ZnCo2Ti2 in P4/mbm; DFT (r2SCAN); Curie Weiss temperature: 120 K
Ti2VFe in P4/mmm; r2SCAN + SOC; magnetic anisotropy constant: 0.15 MJ/m³; magnetic anisotropy energy: 0.054 meV per magnetic atom
PtNiW in Imm2; DFT (r2SCAN); field gradient Vzz (W): -5.44 ×10²¹ V/m²; field gradient's asymmetry (W): 0.15
Ga2Fe4Mn2C in P4/mmm; r2SCAN + SOC; orbital moments (spins along c, Mn): 0.010 μB; orbital moments (spins along c, Ga): -0.002 μB; orbital moments (spins along c, C): -0.002 μB; orbital moments (spins along a, Mn): 0.018 μB; orbital moments (spins along a, Ga): -0.002 μB; orbital moments (spins along a, C): -0.002 μB
BaSrZn2O2Se2 in P3m1, La on Ba's site, in the growth that favours it most; r2SCAN with HSE06 band edges (remark: further charges may be stable); formation energy with Fermi level in mid gap: -0.55 eV
C18H12AuS12 in P-1, gold-197 Mössbauer spectra; r2SCAN+rVV10; quadrupole splitting (Au): 2.18 mm/s; field gradient Vzz (Au): 19.1 ×10²¹ V/m²; field gradient's asymmetry (Au): 0.69
AuCoS2 in R-3m; HSE06 + SOC; undoped Seebeck coefficient (600 K): -166 μV/K
Ga3PdLa2 in Fmmm; DFT (r2SCAN); shear modulus: 17.3 GPa; Young's modulus: 48.0 GPa; universal anisotropy index: 4.4
Sn3TiO8 in Immm, Sb on the Sn site (Sb_Sn), Wyckoff position 2b at (0, 0.5, 0.5), most favourable chemical potential limit for the defect; r2SCAN with HSE06 band edges; formation energy with Fermi level at valence band top (charge 0): 0.24 eV
InZnSr4 in P4/mmm; DFT (r2SCAN); net moment: 0.00 μB per atom
AlGaRh4Fe2 in P4/mmm; r2SCAN + SOC; magnetic anisotropy constant: -0.26 MJ/m³; magnetic anisotropy energy: -0.086 meV per magnetic atom
PtVHf2 in P4/mmm; r2SCAN + SOC; orbital moments (spins along c, Hf): -0.024 μB; orbital moments (spins along c, V): -0.111 μB; orbital moments (spins along a, Hf): -0.034 μB; orbital moments (spins along a, V): -0.098 μB